| Crystal | System | Method | Remark | Result |
|---|---|---|---|---|
| hexagonal gallium(III) nitride | Al–F complex (Al_Ga–F_i), charge +1, atom: N with 1 F at 1.54 Å and 3 Ga at 1.96 to 2.02 Å, 1.5 Å from the defect | r2SCAN | - | N Bader charge q (ground state) -0.80 e |
| bare (110) face of tungsten | reaction C4H9* + H2 → C4H10 + H* at a full inhibitor layer of butanethiol (bound by BuSH → C4H9* + S* + ½ H2; 2.7 per nm²), A = 1.48 nm² per cell | r²SCAN+rVV10 | this method missed its lab check on layers' densities and losses; a higher saddle may lie on the way | activation barrier from the adsorbed state 0.09 eV; apparent barrier (transition state vs. separated reactants) 0.02 eV; largest barrier from a minimum on the path itself 1.11 eV |